First-principles data

[AM05] tetragonal barium molybdate(VI), Mo-site Sn, 1 of 8 replaced (remark: doubtful: it includes the strain energy of another functional's geometry): substitutional energy = 7.8 eV
[LDA] Sc2GaAl3N6 [P4mm, No. 99], Sc-site Ca (site 1 of 2), 1 of 8 replaced (remark: doubtful: it includes the strain energy of another functional's geometry): substitutional energy = 4.2 eV
[BEEF-vdW] In6P2As3Sb [P1, No. 1], P-site Si (site 1 of 2), 1 of 4 replaced (remark: doubtful: it includes the strain energy of another functional's geometry): substitutional energy = 1.3 eV
[N12] ScCu2Al [Fm-3m], Ta substituting for Sc, 1 in 8 (remark: doubtful: it includes the strain energy of another functional's geometry): substitutional energy = 1.0 eV
[GGA-PBEsol] rock-salt scandium monosulphide, Sc-site Gd, 1 of 16 replaced: substitutional energy = -0.2 eV
[PET-OMat-S+D3(BJ) (machine-learned potential)] distrontium stannate (Sr2SnO4) [Cmce, No. 64], Sn-site Nb, 1 of 4 replaced: substitutional energy = -2.3 eV
[r²SCAN] Sr3Sc4O9 [R3, No. 146], Sc-site Hg (site 2 of 4), 1 of 8 replaced: substitutional energy = 10.0 eV
[HSE06+D3(BJ)] Te4O9 [R-3, No. 148], Te-site Au (6-fold site), 1 of 8 replaced (remark: doubtful: it includes the strain energy of another functional's geometry): substitutional energy = 7.7 eV
[r²SCAN] dihafnium silicide (Hf2Si) [I4/mcm, No. 140], Si-site Mg, 1 of 8 replaced: substitutional energy = 3.6 eV
[r²SCAN] YRu2Ga2B [P4/mmm, No. 123], Ru-site Au, 1 of 8 replaced: substitutional energy = 1.9 eV
[GGA-PBEsol] MgScSe2 [R3m, No. 160], Se-site S (site 1 of 2), 1 of 14 replaced: substitutional energy = -0.4 eV
[GGA-PBEsol] Ag2HgSnSe4 [Pmn21], Fe substituting for Ag, 1 in 8 (remark: doubtful): substitutional energy = 0.6 eV
[MACE-MPA-0 (machine-learned potential)] Ta3B4 [Immm, No. 71], Ta-site vanadium (12-fold site), 1 of 15 replaced: substitutional energy = 0.3 eV
[PET-OMat-S (machine-learned potential)] D019 WIr3 [P63/mmc, No. 194], Ir-site Ni, 1 of 18 replaced: substitutional energy = 0.5 eV
[r²SCAN] LaZr4Se8 [R-3m, No. 166], Zr-site W (site 2 of 2), 1 of 16 replaced: substitutional energy = 4.3 eV
[HSE06] SrAgO2 [C2/m, No. 12], Ag-site Pt (10-fold site), 1 of 6 replaced (remark: doubtful: it includes the strain energy of another functional's geometry): substitutional energy = -1.2 eV
[GGA-PBEsol] Sc5PtAu4 [P4/mmm], Ti substituting for Sc (site 2 of 3), 1 in 20: substitutional energy = 1.0 eV
[BLYP] chalcopyrite cadmium germanium diarsenide [I-42d, No. 122], Ge-site Ag, 1 of 8 replaced (remark: doubtful: it includes the strain energy of another functional's geometry): substitutional energy = 1.4 eV
[r2SCAN+rVV10] CoSi4 [P3121, No. 152], Co-site Ni, 1 of 6 replaced: substitutional energy = 0.5 eV
[MS-B86bl] monoclinic disilver carbonate, Ag-site Te, 1 of 12 replaced (remark: doubtful: it includes the strain energy of another functional's geometry): substitutional energy = -0.4 eV
[r²SCAN] Chevrel-phase Mo3Se4, Se-site Te (3-fold site), 1 of 16 replaced: substitutional energy = 0.5 eV
[optB88-vdW] BaCaCdSb2 [Cmc21], Hg substituting for Cd, 1 in 6 (remark: doubtful: it includes the strain energy of another functional's geometry): substitutional energy = 0.1 eV
[r2SCAN+rVV10] YbAgBi [P63mc], Pb substituting for Bi, 1 in 12: substitutional energy = 0.1 eV
[GGA-PBEsol] Cu2HgIn2S5 [P1, No. 1], In-site Zn (site 1 of 2), 1 of 8 replaced: substitutional energy = 0.0 eV